{"compound": "Ta2Nb3Mo", "space_group": "P-3m1", "method": "PET-OMat-S (machine-learned potential)", "bulk modulus K [GPa]": 186}
{"compound": "Sr3LaSi8", "space_group": "C222", "method": "MACE-MPA-0 (machine-learned potential)", "bulk modulus K [GPa]": 63}
{"compound": "SnSiC2", "space_group": "P63mc", "method": "SevenNet-l3i5 (machine-learned potential)", "bulk modulus K [GPa]": 154}
{"compound": "MgBiSbO6", "space_group": "P4_2nm", "method": "SevenNet-l3i5 (machine-learned potential)", "bulk modulus K [GPa]": 133}
{"compound": "Ge3Si5", "space_group": "Amm2", "method": "r2SCAN meta-GGA", "bulk modulus K [GPa]": 88}
{"compound": "SnSiGe2O8", "space_group": "Immm", "method": "SevenNet-l3i5+D3(BJ) (machine-learned potential)", "bulk modulus K [GPa]": 209}
{"compound": "NaBiF4 (sodium bismuth fluoride)", "space_group": "R-3m", "method": "SevenNet-0 (machine-learned potential)", "bulk modulus K [GPa]": 46}
{"compound": "RhCoAl2", "space_group": "P4/mmm", "method": "DFT (PBEsol)", "bulk modulus K [GPa]": 202}
{"compound": "Na2SrCdSb2", "space_group": "Pmc2_1", "method": "SevenNet-l3i5 (machine-learned potential)", "bulk modulus K [GPa]": 26}
{"compound": "Co3RuSi8", "space_group": "Pm-3m", "method": "GFN1-xTB (tight binding)", "bulk modulus K [GPa]": 157}
{"compound": "Co2Ag2Si3Ge", "space_group": "Pm", "method": "PET-OMat-S (machine-learned potential)", "bulk modulus K [GPa]": 110}
{"compound": "PtNi3Ge2Si2", "space_group": "Amm2", "method": "DFT (PBE)", "bulk modulus K [GPa]": 151}